Q: What does r2SCAN+rVV10 give for the reaction MoO2Cl2 → MoO2Cl* + Cl* (dissociative adsorption) on adsorbate-free InP(110) (1.47 nm² supercell)?
A: The qB(reacting In, TS) is 1.08 e, the qB(reacting P, TS) is -0.91 e, the qB(reacting Mo, TS) is 2.25 e and the qB(reacting Cl, TS) is -0.64 e.

Q: What does r2SCAN+rVV10 give for the etch step CHF3(g) → CHF2 (on 1 O) + F (on 2 In) (CHF3 breaking its C-F bond) on adsorbate-free bixbyite In2O3(111) (cell area 1.78 nm²) (remark: charges from the smooth valence density)?
A: The AIM atomic charge of the reacting In at the TS geometry is 1.97 e, the AIM atomic charge of the reacting O at the TS geometry is -1.20 e, the AIM atomic charge of the reacting C at the TS geometry is 1.56 e and the AIM atomic charge of the reacting F at the TS geometry is -0.75 e.